Computed values

| formula | symmetry | system | theory | result |
|---|---|---|---|---|
| Fe2Co2AlB4 | Immm | - | r²SCAN | volume 8.5 Å³/atom |
| MgCd3Si4P8 | C2 | - | HSEsol | computed band gap with spin-orbit coupling 1.88 eV; density 3.62 g/cm³; energy above competing phases -1 meV/atom |
| AgIn3 | Pm-3m | - | GGA-PBEsol | volume 22.6 Å³/atom |
| CdV2O6 | C2/m | - | r2SCAN+U | bulk modulus 39 GPa |
| CdInSbTe | R3m | - | r²SCAN | density 5.61 g/cm³; energy above competing phases 18 meV/atom |
| LuSc5Au6Sb8 | I-4 | temperature: 300 | Boltzmann equation in r2SCAN+rVV10 | mean lattice thermal conductivity at 300 K by the Boltzmann equation in r2SCAN 1.09 W/(m K); lattice thermal conductivity in its worst direction at 300 K by the Boltzmann equation in r2SCAN 1.08 W/(m K); ratio of the best direction's lattice thermal conductivity to the worst's at 300 K by the Boltzmann equation in r2SCAN 1.01; mean width of the phonons, as a share of their frequency, at 300 K by the Boltzmann equation in r2SCAN 2.00 %; share of the lattice thermal conductivity that is tunnelling between modes at 300 K by the Boltzmann equation in r2SCAN 13.00 % |
| ScHf4Tc3O | P4/mmm | - | r²SCAN | shear modulus 79 GPa; Young's modulus 205 GPa |
| MnPdPt2O6 | Cmmm | temperature: 300 | Boltzmann equation in PET-OMat, on a structure that the potential relaxed and DFT didn't | mean width of the phonons, as a share of their frequency, at 300 K by the Boltzmann equation in a learned potential 0.66 %; share of the lattice thermal conductivity that is tunnelling between modes at 300 K by the Boltzmann equation in a learned potential 0.49 %; share of the heat-carrying phonons' scattering that is by four-phonon collisions at 300 K by the Boltzmann equation in a learned potential 5.0 %; free path beyond which half of the heat is carried at 300 K by the Boltzmann equation in a learned potential 116.3 nm |